{"compound": "aqueous cleavage of the Si-N bond of Si(OSiH3)2(NH2)-NHSiH3 (a cluster model of silicon oxynitride) by HO2⁻ (keeping its O-O bond)", "system": "associative pathway, 3 additional explicit waters, etchant concentration 1 mol/L", "method": "ωB97M-V/C-PCM//B3LYP-D4", "remark": "this method missed its lab check; probably overstates the barrier, as another protonated group would leave first; ωB97M-V's Si-N barriers are far below those from measured etch rates", "Gibbs free energy barrier at 25 °C (largest rise from the reactants or any preceding minimum, including off-path minima) [kJ/mol]": 41.1, "log10 of the pseudo-first-order Eyring rate constant per bond in s⁻¹ at 25 °C and 1 mol/L etchant": 5.6}
{"compound": "oxidation by aqueous HO₂⁻ of the Ge–Ge bond in germanium modeled as a Ge(OH)₂F–GeH₃ cluster", "system": "3 more waters included explicitly, 1 mol dm⁻³ etchant, oxidation proceeds stepwise", "method": "PBE0-D3(BJ)/SMD//B3LYP-D4", "remark": "this method missed its lab check; ωB97M-V's barriers for Ge and SiGe are far above those from measured etch rates", "activation free energy at 25 °C (largest rise from the reactants or any earlier minimum) [kJ/mol]": 62.4, "log10 of the pseudo-first-order Eyring rate constant per bond in s⁻¹ at 25 °C and 1 mol/L etchant": 1.9}
{"compound": "Si–N bond cleavage by OH⁻ at SiF₂-NH in the SiF₂NH(SiH₂NH) ring (silicon nitride cluster model) in aqueous solution", "system": "3 extra explicit H2O, [etchant] = 1 M, associative alternative to the lowest pathway found", "method": "PBE0-D3(BJ)/SMD//B3LYP-D4", "remark": "this method missed its lab check; ωB97M-V's Si-N barriers are far below those from measured etch rates", "activation free energy at 25 °C (largest rise from the reactants or any earlier minimum) [kJ/mol]": 42.2}
{"compound": "Si-C bond oxidation of SiF₃-CH₂SiH₃ (cluster model for SiC or SiCO) by aqueous H₂O₂", "system": "3 more waters included explicitly, 1 mol dm⁻³ etchant, oxidation proceeds stepwise", "method": "ωB97M-V/SMD//B3LYP-D4", "remark": "this method missed its lab check; probably too high, as this functional overestimates saddles with a long O-O bond", "activation free energy at 25 °C (largest rise from the reactants or any earlier minimum) [kJ/mol]": 132.3, "log10 of the pseudo-first-order Eyring rate constant per bond in s⁻¹ at 25 °C and 1 mol/L etchant": -10.4, "log10 of the bimolecular Eyring rate constant per bond (L mol⁻¹ s⁻¹, 25 °C, dilute limit)": -10.4}
{"compound": "Cd–S bond cleavage in Cd(OH)(H₂O)₂-SH (a cluster model of CdS) by OH⁻ in aqueous solution", "system": "3 extra explicit H2O, [etchant] = 1 M, hydrolysis pathway", "method": "LC-ωPBE-D3(BJ)/SMD//B3LYP-D4", "remark": "this method missed its lab check; the metal has fewer neighbors than in many solids, so may react far more easily than its film; the metal may hold too few waters; ωB97M-V's barriers on metals are below measured ones", "activation free energy at 25 °C (largest rise from the reactants or any earlier minimum) [kJ/mol]": 59.7, "log10 of the pseudo-first-order Eyring rate constant per bond in s⁻¹ at 25 °C and 1 mol/L etchant": 2.3}
{"compound": "Si-O bond breaking by H2O, with assistance from H₃PO₄, in the water-solvated SiH(GeH₃)₂-OH cluster model of SiGe", "system": "associative pathway, 3 additional explicit waters, etchant concentration 1 mol/L", "method": "ωB97M-V/C-PCM//B3LYP-D4", "remark": "this method missed its lab check", "activation free energy at 25 °C (largest rise from the reactants or any earlier minimum) [kJ/mol]": 74.8, "log10 of the pseudo-first-order Eyring rate constant per bond in s⁻¹ at 25 °C and 1 mol/L etchant": -0.3}
{"compound": "aqueous cleavage of the Si-O bond of Si(OH)3-OAs(OH)2 (a cluster model of arsenic-doped oxide) by OH⁻ with N(CH3)4⁺", "system": "with 3 extra waters treated explicitly, 1 mol L⁻¹ preassembled etchant, via an associative path other than the lowest path identified", "method": "PBE0-D3(BJ)/SMD//B3LYP-D4", "remark": "this method missed its lab check", "activation free energy at 25 °C (largest rise from the reactants or any earlier minimum) [kJ/mol]": 62.9}
{"compound": "wet-etch step in which aqueous F⁻ breaks the Si-O bond of the SiO₂ cluster model Si(OH)₃-OSi(OH)₂F", "system": "associative pathway, 3 additional explicit waters, etchant concentration 1 mol/L", "method": "ωB97M-V/C-PCM//B3LYP-D4", "remark": "this method missed its lab check", "activation free energy at 25 °C (largest rise from the reactants or any earlier minimum) [kJ/mol]": 46.4, "log10 of the pseudo-first-order Eyring rate constant per bond in s⁻¹ at 25 °C and 1 mol/L etchant": 4.7}
{"compound": "aqueous cleavage of the Si-O bond of Si(C(CH3)3)(CH3)2-OSiH3 (a cluster model of a silylated oxide or low-k film) by HF", "system": "direct mechanism with no adduct intermediate, 3 additional explicit waters, etchant concentration 1 mol/L", "method": "PBE0-D3(BJ)/SMD//B3LYP-D4", "remark": "this method missed its lab check", "activation free energy at 25 °C (largest rise from the reactants or any earlier minimum) [kJ/mol]": 123.9, "log10 of the pseudo-first-order Eyring rate constant per bond in s⁻¹ at 25 °C and 1 mol/L etchant": -8.9}
{"compound": "attack of the HO₂⁻ anion on the Si-N bond of the silicon nitride model cluster Si(OH)₃-NHSi(OH)₃ in aqueous solution, cleaving it with the O-O bond of the anion preserved", "system": "associative pathway, 3 additional explicit waters, etchant concentration 1 mol/L", "method": "ωB97M-V/SMD//B3LYP-D4", "remark": "this method missed its lab check; ωB97M-V's Si-N barriers are far below those from measured etch rates", "activation free energy at 25 °C (largest rise from the reactants or any earlier minimum) [kJ/mol]": 49.3, "log10 of the pseudo-first-order Eyring rate constant per bond in s⁻¹ at 25 °C and 1 mol/L etchant": 4.2, "log10 of the bimolecular Eyring rate constant per bond (L mol⁻¹ s⁻¹, 25 °C, dilute limit)": 7.2}
{"compound": "Al–N bond cleavage in Al(OH)₂(H₂O)-NH₂ (a cluster model of AlN) by HCl in aqueous solution", "system": "pathway with the new ligand coordinating to the metal first, 3 additional explicit waters, preformed etchant complex at 1 mol/L", "method": "ωB97M-V/C-PCM//B3LYP-D4", "remark": "this method missed its lab check; the metal has fewer neighbors than in many solids, so may react far more easily than its film; the metal may hold too few waters; ωB97M-V's barriers on metals are below measured ones", "activation free energy at 25 °C (largest rise from the reactants or any earlier minimum) [kJ/mol]": 39.5, "log10(k_Eyring/s⁻¹) per bond at 25 °C with 1 mol/L pre-associated etchant": 5.9}
{"compound": "Ge–Si bond cleavage in GeH₂F-SiH₃ (a cluster model of SiGe) by HF in aqueous solution", "system": "direct mechanism with no adduct intermediate, 3 additional explicit waters, etchant concentration 1 mol/L", "method": "r2SCAN-D4/SMD//B3LYP-D4", "remark": "this method missed its lab check; ωB97M-V's barriers for Ge and SiGe are far above those from measured etch rates", "activation free energy at 25 °C (largest rise from the reactants or any earlier minimum) [kJ/mol]": 151.6, "log10 of the pseudo-first-order Eyring rate constant per bond in s⁻¹ at 25 °C and 1 mol/L etchant": -13.8}
{"compound": "WO₂(OH)-NHWO₂OH + HF₂⁻ reaction in water (W–N cleavage, cluster model of an oxidized W nitride surface)", "system": "alternative path (not the lowest found) with the incoming ligand adding to the metal first, 3 extra explicit waters, 1 M etchant", "method": "ωB97M-V/C-PCM//B3LYP-D4", "remark": "this method missed its lab check; the metal has fewer neighbors than in many solids, so may react far more easily than its film; the metal may hold too few waters; ωB97M-V's barriers on metals are below measured ones; forms with a further bridge, which can be much lower, were left out", "activation free energy at 25 °C (largest rise from the reactants or any earlier minimum) [kJ/mol]": 52.7}
{"compound": "aqueous HCl etching of the Hf–O bond of Hf(OH)₃-OAl(OH)₂(H₂O) (cluster model of doped/mixed HfO₂)", "system": "3 additional explicit water molecules, 1 M pre-associated etchant, alternative to the lowest pathway found, incoming group binds to the metal first", "method": "LC-ωPBE-D3(BJ)/SMD//B3LYP-D4", "remark": "this method missed its lab check; the metal has fewer neighbors than in many solids, so may react far more easily than its film; the metal may hold too few waters; ωB97M-V's barriers on metals are below measured ones; forms with a further bridge, which can be much lower, were left out", "activation free energy at 25 °C (largest rise from the reactants or any earlier minimum) [kJ/mol]": 60.7}
{"compound": "Zr–O bond cleavage in Zr(OH)₂F-OZr(OH)₃ (a cluster model of ZrO₂) by HF in aqueous solution", "system": "microsolvated by 3 extra waters, 1 mol/L etchant, metal binds the entering ligand first", "method": "ωB97M-V/C-PCM//B3LYP-D4", "remark": "this method missed its lab check; the metal has fewer neighbors than in many solids, so may react far more easily than its film; the metal may hold too few waters; ωB97M-V's barriers on metals are below measured ones; forms with a further bridge, which can be much lower, were left out", "activation free energy at 25 °C (largest rise from the reactants or any earlier minimum) [kJ/mol]": 64.1, "log10 of the pseudo-first-order Eyring rate constant per bond in s⁻¹ at 25 °C and 1 mol/L etchant": 1.6}
{"compound": "attack of OH⁻, accompanied by N(CH₃)₄⁺, that cleaves the Ge–Si bond of GeH₂(OH)-SiH₃ (a molecular model of SiGe) in water", "system": "3 additional explicit water molecules, 1 M preassociated etchant, associative pathway", "method": "r2SCAN-D4/SMD//B3LYP-D4", "remark": "this method missed its lab check; ωB97M-V's barriers for Ge and SiGe are far above those from measured etch rates", "activation free energy at 25 °C (largest rise from the reactants or any earlier minimum) [kJ/mol]": 91.2, "log10(k_Eyring/s⁻¹) per bond at 25 °C with 1 mol/L pre-associated etchant": -3.2}